Task: estimate the PBEsol on HSE06 geometries result for a calcium-on-gallium substitution (Ca_Ga) in wurtzite GaN (charge +1, spin 1, about Cs symmetry, nucleus: Ga with 4 N at 1.94 to 1.95 Å, 4.68 Å from the atom with the most spin, mean of 2 alike) (remark: the isotropic part lacks core polarization).
Answer: ⁶⁹Ga isotropic hyperfine coupling -7.25 MHz and dipolar hyperfine coupling T(⁶⁹Ga) (A∥ = A_iso + 2T) 1.05 MHz